Task: estimate the DFT (r2SCAN) result for Mo at the Σ9 (114)[1-10] symmetric tilt grain boundary in fcc Ir (substituting on the most open Ir site, one solute atom per 1.25 nm²) (remark: this method missed its lab check).
Answer: ΔE_seg (bulk Ir substitutional reference, negative = exothermic segregation) -0.12 eV